Computed values

rev-vdW-DF2 gives the dissociation step *W(CO)4 → *W(CO)3 + *CO on the (110) facet of W (remark: the barrier may be far too high, as the path may not begin at the reactant's lowest pose) a W-C distance in the transition state (breaking bond) of 2.98 Å, a magnitude of the transition state's imaginary frequency (rigid slab) of 24 cm-1, a net Bader charge on the adsorbate in the transition state of -3.28 e and a zero-point correction to the forward barrier of -0.02 eV.